With r²SCAN on HSE06 geometries, we obtain for the Mg_Al–B_Al complex in Al1 N1 (charge +1, spin 1, about Cs symmetry, nucleus: N with 3 Al at 1.91 Å and 1 Mg at 2.35 Å, 5.21 Å from the atom with the most spin) (remark: in a test radical the isotropic part was over 25% off the all-electron value) an isotropic hyperfine parameter A_iso of ¹⁴N of 16.1 MHz and an axial part b of the ¹⁴N hyperfine interaction (A∥ = a_iso + 2b) of 13.8 MHz.